Computed values

* TiMo2Si3Ge3 (C2), -1.2% uniaxial strain along [010]: r²SCAN density of states within about 0.2 eV of the Fermi level 0.350 states/eV per atom, energy relative to the unstrained cell 2.104 meV/atom, uniaxial stress, positive in tension -3.986 GPa
* MnGaAl3 (Imma), -0.75% biaxial strain in the (001) plane: PET-OMat-S (machine-learned potential) energy relative to the unstrained cell 1.192 meV/atom, mean in-plane stress, positive in tension -1.656 GPa
* GeGaBiSe (P3m1): BLYP+D3 (remark: doubtful: it relaxed to a cell whose proportions differ from the given one's by over 8%) elastic constant C33 36.48 GPa, elastic constant C44 14.02 GPa, Poisson's ratio (Hill average) 0.280
* Ta2MoAl8Ni (P3m1): EAM (force field) lowest optical phonon at the zone centre (negative if imaginary) -68.55 cm⁻¹
* NbSn4S8Se2 (C2/m): r2SCAN+D3(BJ) mean distance from the Nb site to its 6 nearest neighbours 2.535 Å
* LiSr2AgP2 (P-6m2): evGW0@r2SCAN computed band gap 1.05 eV
* CSe (Pnma): r2SCAN+rVV10 mean electron effective mass 1.07 electron masses
* Cs2PdF3Br (Amm2): TASK (remark: doubtful) mean electron effective mass 3.62 electron masses
* TiNb2Mo3 (Cmmm), +1.5% biaxial strain in the (010) plane: r²SCAN longest distance from Mo to its first shell of neighbours 2.811 Å, strain normal to the (010) plane -2.055 %
* MoSTe (P3m1), on the lattice of TiSTe: rev-vdW-DF2 (remark: doubtful) density of states within about 0.2 eV of the Fermi level 0.408 states/eV per atom
* Cu4Cd2Ge2SeSTe6 (Cm), +1.5% biaxial strain in the (001) plane: PBEsol energy relative to the unstrained cell 3.281 meV/atom, mean in-plane stress, positive in tension 1.395 GPa
* In4Hf3PbTe4 (Pm): optB88-vdW density of states within about 0.4 eV of the Fermi level 0.517 states/eV per atom